DFT results

formula, system, theory, remark, result
a free-standing (001) film of 6 cation layers cut from monoclinic (P21/c) ZrO2, with 2 H2O taken up on each face per 27 Å² cell, one-shot HSE06 on r2SCAN+rVV10 orbitals and geometries, not checked against measurements; sensitive to the arrangement of H; the k-mesh can miss a band edge, "electron affinity from the bulk CBM, averaged over both surfaces 1.81 eV"
freestanding SnO2 thin film with (100) surfaces and 6 cation layers derived from the orthorhombic α-PbO2-type structure (Pbcn), "top and bottom surfaces each with 2 HF added per 30 Å², Miller indices of the 4.7 × 5.7 × 5.2 Å cell", one-shot HSE06 on r2SCAN+rVV10 orbitals and geometries, not checked against measurements; sensitive to the arrangement of H; a one-shot gap may be too wide; the k-mesh can miss a band edge, "electron affinity from the bulk CBM, averaged over both surfaces 6.32 eV"
"slab model of the orthorhombic Pca21 Hf0.5Zr0.5O2 (111) surface (free-standing, 5 cation layers)", "polar axis c, Hf and Zr in alternate planes, at -3% biaxial strain, with 1 × (OH⁻ added on the positive face and H⁺ added on the negative face) per 43 Å² cell", one-shot HSE06 on r2SCAN+rVV10 orbitals and geometries, not checked against measurements; sensitive to the arrangement of H; the k-mesh can miss a band edge, depth of the bulk conduction band minimum below the vacuum level of the positive polar face 1.66 eV; E_vac − E_CBM(bulk) at the negative polar face 1.59 eV
"substrate-free HfO2 film 8 cation layers thick, cut parallel to the (201) plane of the antipolar Pbca crystal", "indices based on a 10.0 × 5.2 × 5.0 Å unit cell, bare surfaces", one-shot HSE06 on r2SCAN+rVV10 orbitals and geometries, not checked against measurements; the k-mesh can miss a band edge, "electron affinity from the bulk CBM, averaged over both surfaces 1.13 eV"
freestanding (001)-oriented brookite (Pbca) TiO2 film 6 cation layers thick, "top and bottom surfaces each with 7 H2O added per 50 Å², Miller indices of the 9.2 × 5.4 × 5.1 Å cell", one-shot HSE06 on r2SCAN+rVV10 orbitals and geometries, not checked against measurements; some molecules are loosely bound and turn easily; sensitive to the arrangement of H; one-shot gaps come out too wide in this compound; the k-mesh can miss a band edge, electron affinity χ (two-surface average) 3.27 eV; calculated band gap (counting any surface states) 4.33 eV
free-standing β-Ga2O3 (-201) slab (C2/m phase) with 6 cation layers, "indexing cell 12.2 × 3.0 × 5.8 Å, surface cell 2×1, HCl coverage per face: 2 per 45 Å²", r2SCAN+rVV10, not checked against measurements; sensitive to the arrangement of H; the k-mesh can miss a band edge, "electron affinity from the bulk CBM, averaged over both surfaces 5.74 eV"
unsupported (100) nanosheet of 8 cation layers taken from cubic rock-salt MgO (Fm-3m), "2×2 lateral supercell (A = 35 Å²), top and bottom surfaces each carrying 5 H2O", one-shot HSE06 on r2SCAN+rVV10 orbitals and geometries, not checked against measurements; some molecules are loosely bound and turn easily; sensitive to the arrangement of H; the k-mesh can miss a band edge, "electron affinity from the bulk CBM, averaged over both surfaces -1.25 eV"
unsupported (100) nanosheet of 4 cation layers taken from cubic rock-salt AlN (Fm-3m), before adsorption, one-shot HSE06 on r2SCAN+rVV10 orbitals and geometries, not checked against measurements; the k-mesh can miss a band edge, "electron affinity from the bulk CBM, averaged over both surfaces -0.62 eV"